{"compound": "Ba4Se3S5", "space_group": "P1", "method": "DFT (LDA)", "density [g/cm³]": 4.576, "mean distance to the nearest neighbour [Å]": 2.524, "lattice constant a [Å]": 4.702, "lattice constant b [Å]": 8.994, "lattice constant c [Å]": 9.150, "mean distance from Se to its nearest neighbour [Å]": 2.277}
{"compound": "ZrHf3Si4Se4", "space_group": "#107", "method": "DFT-PBEsol", "density [g/cm³]": 8.199, "mean distance to the nearest neighbour [Å]": 2.653, "lattice constant a [Å]": 5.028, "lattice constant c [Å]": 16.90, "mean distance from Zr to its 9 nearest neighbours [Å]": 2.798, "mean distance from Hf to its 9 nearest neighbours [Å]": 2.791}
{"compound": "BiNaF6", "space_group": "#225", "method": "DFT-r2SCAN", "density [g/cm³]": 3.731, "mean distance to the nearest neighbour [Å]": 2.037, "shortest distance between two atoms [Å]": 2.007}
{"compound": "IrCoMn2Si2", "space_group": "#26", "method": "DFT (LDA)", "density [g/cm³]": 9.652, "mean distance to the nearest neighbour [Å]": 2.300, "lattice constant a [Å]": 3.665, "lattice constant b [Å]": 6.927, "lattice constant c [Å]": 5.654, "mean distance from Co to its 4 nearest neighbours [Å]": 2.240}
{"compound": "AlGaIn2N4", "space_group": "#8", "method": "DFT (LDA)", "density [g/cm³]": 6.218, "mean distance to the nearest neighbour [Å]": 1.958, "lattice constant a [Å]": 12.14, "lattice constant b [Å]": 3.300, "lattice constant c [Å]": 5.757, "β of the conventional cell [°]": 117.7}
{"compound": "GaIn3Sb2P2", "space_group": "#35", "method": "DFT-PBEsol", "density [g/cm³]": 5.286, "mean distance to the nearest neighbour [Å]": 2.543, "lattice constant a [Å]": 8.558, "lattice constant b [Å]": 8.643, "lattice constant c [Å]": 6.113, "mean distance from P to its 4 nearest neighbours [Å]": 2.551}
{"compound": "InAlGa2O6", "space_group": "R3", "method": "DFT-PBE", "density [g/cm³]": 5.981, "mean distance to the nearest neighbour [Å]": 1.955, "lattice constant a [Å]": 5.127, "lattice constant c [Å]": 13.80, "mean distance from Al to its 6 nearest neighbours [Å]": 1.949, "mean distance from Ga to its 6 nearest neighbours [Å]": 2.048}
{"compound": "CdNi2O4", "space_group": "#88", "method": "DFT-PBEsol", "density [g/cm³]": 6.473, "mean distance to the nearest neighbour [Å]": 1.907, "lattice constant a [Å]": 6.056, "lattice constant c [Å]": 8.220, "mean distance from Cd to its 4 nearest neighbours [Å]": 2.133}